Calculated properties

Crystal & Symmetry & System & Method & Remark & Result \\
\hline
Al3 Cu2 Ta3 & P3m1 & (11$\bar{2}$0) face, 4.4 Å film & PBEsol & - & density of states within about 0.2 eV of the Fermi energy 0.746 states/eV per atom \\
Ni4 Sn2 Sr1 & I4/mcm & (1 0 1) face, 13.7 Å film & PBEsol & - & density of states within about 0.2 eV of the Fermi energy 0.710 states/eV per atom \\
Cr1 Mo1 W1 & P4/nmm & (1 0 0) face, 4.6 Å film & mBEEF & doubtful & density of states within about 0.2 eV of the Fermi energy 0.988 states/eV per atom \\
Rh8 Sb2 Zr1 & Immm & (0 0 1) face, 12.1 Å film & SG4 & - & density of states within about 0.2 eV of the Fermi energy 1.082 states/eV per atom \\
Ti3Mo2 & R-3m & (0001) surface, 4.6 Å film & HSE12s & - & density of states within about 0.2 eV of the Fermi energy 1.224 states/eV per atom \\
Ag1 Ga1 Zn1 & P3m1 & - & OFR2 & - & density of states within about 0.2 eV of the Fermi energy 0.315 states/eV per atom; Fermi velocity averaged over the Fermi surface 10.20 10⁵ m/s \\
Al4 Fe5 Ga1 & P4/mmm & (1 1 0) face, 4.0 Å film & HSE06 & - & density of states within about 0.2 eV of the Fermi energy 0.182 states/eV per atom; spin polarisation near the Fermi level 48.88 %; highest spin moment of any atom 3.015 μ_B \\
Ir5 Ta1 & Cmmm & - & PBEsol & - & density of states within about 0.2 eV of the Fermi energy 0.596 states/eV per atom; arithmetic mean of the Voigt and Reuss shear moduli 218.8 GPa; isotropic Young's modulus in the Voigt–Reuss–Hill (VRH) scheme 545.6 GPa; VRH Poisson's ratio 0.247; polycrystalline longitudinal sound velocity 5.461 km s⁻¹; polycrystalline transverse sound velocity 3.166 km s⁻¹ \\
Sr1 Zn3 & Pmmn & - & HISS & - & density of states within about 0.2 eV of the Fermi energy 0.327 states/eV per atom \\
Gd1 Rh1 Si1 & Pnma & (1 1 0) face, 3.7 Å film & HSE06 & - & density of states within about 0.2 eV of the Fermi energy 0.385 states/eV per atom; spin polarisation near the Fermi level 5.90 %; highest spin moment of any atom 7.270 μ_B \\
Co1 Hf2 Sn1 & P2$_1$/m & - & r2SCAN+rVV10 & - & density of states within about 0.2 eV of the Fermi energy 0.701 states/eV per atom \\
Ir2 Ni1 & - & (001)-cut slab, about 12 Å thick ({110} on the underlying cubic axes) & r2SCAN-L & - & density of states within about 0.2 eV of the Fermi energy 1.470 states/eV per atom \\